DFT results

formula, symmetry, case, functional, remark, result
hexagonal La2O3, P-3m1, "vacancy of O next to interstitial H, charge -3, spin 1, on the O site with 4 La at a mean 2.39 Å, about C3v symmetry, nucleus: La with 1 H at 2.29 Å and 6 O at 2.39 to 3.01 Å, with the most spin, mean of 3 alike", DD-PBE0 on HSE06 geometries, "hardly checked against measurements for such a metal; not fully relaxed; the orbital term is left out, and may be large; the isotropic part lacks core polarization", isotropic ¹³⁹La hyperfine coupling a 56.8 MHz; axial ¹³⁹La hyperfine coupling b (A∥ = a + 2b) -5.58 MHz
amorphous-phase In2O3, -, "O atom (bonded to 4 In; 2.91 Å from the defect) at interstitial H (charge -1; as H on metal; nearest metals In at 1.9 Å, In at 2.7 Å, In at 2.9 Å, In at 3.1 Å and In at 3.2 Å)", HSE06 on r²SCAN geometries, such values missed their lab check; a learned potential made the glass; usually not the lowest form at this charge, quadrupole coupling C_Q of ¹⁷O 2.44 MHz